Calculated properties

La2Se3O10 (space group C2/c); r2SCAN meta-GGA; density 5.01 g/cm³; energy above competing phases -11 meV/atom; cohesive energy 4.86 eV/atom
In2Ru3Sb5(321) (space group I-43m); r2SCAN+rVV10; surface energy 1.3 J/m2
Al3CoO6 (space group R3), temperature: 300, mass of: Co, mass: 69.7; Boltzmann equation in the hybrid HSE06, with Co's mass set to 69.7; share of the lattice thermal conductivity that is tunnelling between modes at 300 K by the Boltzmann equation in HSE06, with one element's mass changed 0.76 %; share of the heat-carrying phonons' scattering that is by four-phonon collisions at 300 K by the Boltzmann equation in HSE06, with one element's mass changed 1.8 %; free path beyond which half of the heat is carried at 300 K by the Boltzmann equation in HSE06, with one element's mass changed 80.3 nm; lattice thermal conductivity along a at 300 K by the Boltzmann equation in HSE06, with one element's mass changed 33.54 W/(m K); lattice thermal conductivity along b at 300 K by the Boltzmann equation in HSE06, with one element's mass changed 33.54 W/(m K); lattice thermal conductivity along c at 300 K by the Boltzmann equation in HSE06, with one element's mass changed 36.07 W/(m K)
AlInSb2 (space group P-4m2); G0W0 with spin-orbit coupling; computed band gap 1.2 eV
IrReB2 (space group Imm2); r2SCAN meta-GGA; bulk modulus 348 GPa
KTiO2 (space group R-3m); r2SCAN meta-GGA; volume 13 Å³/atom
SrSiO3 (space group Pm-3m); r2SCAN0; energy of formation -3.0 eV/atom; vs experimental value: SrSiO3 (C2/c): formation enthalpy = -1633.9 kJ/mol (298 K)
NbFePb2O6 (space group R3); r2SCAN+U; largest atomic moment 3.95 μB; magnetisation 0.00 T; lead of parallel spins over the best other order -19 meV per magnetic atom; vs experimental value: PbFe0.5Nb0.5O3 (alloy, rhombohedral perovskite, R3): ordered moment = 2.55 μB (polycrystal, for Fe, 4.2 K, neutron diffraction)